DFT results

PW6B95-D3(BJ)//ωB97X-D3(BJ) predicts that the gas-phase protolysis SiBr4 + HCl → SiBr3Cl + HBr has a ΔH_r(T = 298 K) of -4.9 kJ/mol.

r2SCAN-D4//ωB97X-D3(BJ) predicts that the WF5 + HF abstraction channel of the gas-phase H + WF6 reaction (remark: the same calculation in ωB97M-V missed its lab check on transition metals' reaction enthalpies; strong spin-orbit coupling is left out) has a ΔH_r(T = 298 K) of -19.5 kJ/mol.

PBE0-D3(BJ) gives the gas-phase reaction ZrCp(NMe2)3 → ZrCpH(NMe2)2 + MeN=CH2 (remark: not checked against measurements) a 298 K reaction enthalpy of 188.0 kJ/mol and a ΔS_rxn at 298 K and 1 bar of 169 J/(mol K).

PW6B95-D3(BJ)//ωB97X-D3(BJ) predicts that the gas-phase reaction Si(CH3)3(NHSi(CH3)3) + Si(CH3)(OSiH3)3 → Si(CH3)4 + Si(CH3)3(NHSi(OSiH3)3) (second reactant: a molecular model of a methyl; surface modeled: a low-k organosilicate) (remark: not checked against measurements) has a ΔH_r(T = 298 K) of -9.1 kJ/mol.

PW6B95-D3(BJ)//ωB97X-D3(BJ) gives the gas-phase ligand exchange Ir(acac)(CO)2 + Al(CH3)2Cl → IrCl(CO)2 + Al(acac)(CH3)2 (acac: acetylacetonate) (remark: not checked against measurements) a ΔH_r(T = 298 K) of -12.0 kJ/mol.

ωB97M-V//PBE0-D3(BJ) gives the gas-phase reaction ZrCp2Me2 + NH3 → ZrCpMe2(NH2) + CpH (remark: not checked against measurements) a 298 K reaction enthalpy of 110.9 kJ/mol, a ΔG_r at 298 K and 1 bar of 93 kJ/mol, a ΔG_r at 500 K and 1 bar of 81 kJ/mol and a ΔG_r at 700 K and 1 bar of 69 kJ/mol.

PBE0-D3(BJ)//ωB97X-D3(BJ) gives the gas-phase reaction HfCpCl3 + Si(OCH3)(OSiH3)3 → Hf(OSi(OSiH3)3)CpCl2 + CH3Cl (second reactant: a molecular model of a methoxy group; surface modeled: silica) (remark: not checked against measurements) a ΔH_r(T = 298 K) of -31.0 kJ/mol.

ωB97M(2)//PBE0-D3(BJ) predicts that the gas-phase reaction GeH3(OtBu) → GeH3(OH) + Me2C=CH2 (remark: not checked against measurements) has a 298 K reaction enthalpy of 62.0 kJ/mol.

rev-vdW-DF2//PBE0-D3(BJ) gives the gas-phase reaction O2 → 2 O (remark: not checked against measurements) a ΔH_r(T = 298 K) of 585.4 kJ/mol.

rev-vdW-DF2//PBE0-D3(BJ) gives the gas-phase reaction SiI3OC(CH3)(CHC(CH3)(O)) → SiIOC(CH3)(CHC(CH3)(O)) + I2 (remark: not checked against measurements) a ΔH_r(T = 298 K) of 162.5 kJ/mol.

ωB97M(2)//PBE0-D3(BJ) predicts that the gas-phase reaction GaCl2(StBu) → GaCl2(SH) + Me2C=CH2 (remark: not checked against measurements) has a 298 K reaction enthalpy of 80.1 kJ/mol.

PBE0-D3(BJ) predicts that the gas-phase reaction Cu(NEtMe) → Cu(NHMe) + C2H4 (remark: not checked against measurements) has a 298 K reaction enthalpy of 94.9 kJ/mol and a ΔS_rxn at 298 K and 1 bar of 161 J/(mol K).

ωB97M(2)//PBE0-D3(BJ) predicts that the gas-phase reaction MoEt5 → MoHEt4 + C2H4 (remark: not checked against measurements) has a 298 K reaction enthalpy of 86.1 kJ/mol.

r2SCAN-D4//PBE0-D3(BJ) predicts that the gas-phase reaction TiCp2Me2 + H2 → TiCp2HMe + CH4 (remark: not checked against measurements) has a 298 K reaction enthalpy of -43.3 kJ/mol.

RPBE//PBE0-D3(BJ) gives the gas-phase reaction CoCp2 → Co + [CH]1[CH][CH][CH]([CH]2[CH][CH][CH][CH]2)[CH]1 (remark: not checked against measurements; a ground state's spin is unsure) a ΔH_r(T = 298 K) of 438.4 kJ/mol.

PBE0-D3(BJ) predicts that the gas-phase reaction SiMe3(nBu) → SiHMe3 + C4H8 (C4H8: 1-butene) (remark: not checked against measurements) has a 298 K reaction enthalpy of 130.6 kJ/mol and a ΔS_rxn at 298 K and 1 bar of 163 J/(mol K).

CCSD(T)//PBE0-D3(BJ) predicts that the gas-phase reaction SiH(NMe2)3 + H2O → SiH(NMe2)2(OH) + HNMe2 (remark: not checked against measurements) has a 298 K reaction enthalpy of -40.1 kJ/mol.

rev-vdW-DF2//PBE0-D3(BJ) predicts that the gas-phase reaction iPr-dad → CH3CH(CH3)NCHCHN + CH3CHCH3 (iPr-dad: 1,4-diisopropyl-1,4-diazabutadiene) (remark: not checked against measurements) has a ΔH_r(T = 298 K) of 314.9 kJ/mol.

r2SCAN-D4//ωB97X-D3(BJ) gives the gas-phase abstraction Al(C2H5)3 + CH3 → Al(C2H4)(C2H5)2 + CH4 a ΔH_r(T = 298 K) of -80.1 kJ/mol.

ωB97M-V//PBE0-D3(BJ) gives the gas-phase reaction Al(C2H5)2Cl → AlH(C2H5)Cl + C2H4 (remark: this method missed its lab check) a ΔH_r(T = 298 K) of 125.2 kJ/mol.

r2SCAN-D4//PBE0-D3(BJ) gives the gas-phase reaction Zn(iPr-amd)(C2H5) → ZnH(iPr-amd) + C2H4 (iPr-amd: N,N'-diisopropylacetamidinate) (remark: not checked against measurements) a ΔH_r(T = 298 K) of 103.6 kJ/mol.

PBE0-D3(BJ)//ωB97X-D3(BJ) predicts that the gas-phase ligand exchange Si(CH3)3(N(CH3)2) + SiH2Cl2 → SiCl(CH3)3 + SiH2ClN(CH3)2 (remark: not checked against measurements) has a ΔH_r(T = 298 K) of -36.9 kJ/mol.

PBE0-D3(BJ) gives the gas-phase reaction Sn(dmap)2 + H2O → Sn(OH)(dmap) + Hdmap (dmap: 1-dimethylamino-2-propoxo) (remark: not checked against measurements) a 298 K reaction enthalpy of 41.6 kJ/mol and a ΔS_rxn at 298 K and 1 bar of 60 J/(mol K).

CCSD(T)//ωB97X-D3(BJ) gives the gas-phase reaction SiCl4 + CH3OH → SiCl3OCH3 + HCl a ΔH_r(T = 298 K) of -33.7 kJ/mol.